Computed values

Within PBEsol, tetragonal Ba$_2$SnTiO$_6$ [P4/mmm] (-0.5% biaxial strain in the (110) plane) is found to have an average volume per atom of 13.2 Å³/atom. Experimentally, HgSe (zinc blende, F-43m) has a hole mass of 0.78 m_e. trigonal HgSe [P3$_2$21] was studied in PW91, where its direction-averaged hole mass m$_h$ (harmonic mean) equals 2.473 m_e. monoclinic YScGa$_4$N$_6$ [Cm] (+1.6% biaxial strain in the (100) plane) was studied in PBEsol, where its direction-averaged hole mass m$_h$ (harmonic mean) equals 1.333 m_e, its strain energy E$_s$ equals 4.332 meV atom⁻¹ and its average in-plane normal stress (+ tensile, − compressive) equals 3.487 GPa. Within revPBE, tetragonal Al$_2$AsSb [P-4m2] is found to have a Θ$_D$ (elastic) of 324.3 K.